r2SCAN+rVV10//rev-vdW-DF2 predicts that MoCl4 adsorbed on Si-terminated Mo3Si(110) precovered with 5.9 I per nm² (1.35 nm² cell) (remark: a rough estimate, and no saddle) has a penetration barrier through the adlayer, relative to the gas-phase molecule of 0.52 eV.

rev-vdW-DF2 predicts that TiCl4 adsorbed on Al-terminated Al3Ti(110) precovered with 7.1 CH3 per nm² (1.4 nm² cell) (remark: the layer has a lower arrangement that the search missed; the layer is metastable; a rough estimate, and no saddle) has a penetration barrier through the adlayer, relative to the gas-phase molecule of 0.60 eV.